| formula | case | theory | remark | free-surface segregation energy, ΔE_seg^FS, relative to substitutional solute in bulk Ir, with the solute where cleavage leaves it (negative = segregation favored) [eV] |
|---|---|---|---|---|
| fcc Ir Σ3(111)[1-10] symmetrical tilt grain boundary with F solute | one solute atom per 0.77 nm² | r²SCAN | not checked against measurements | -2.85 |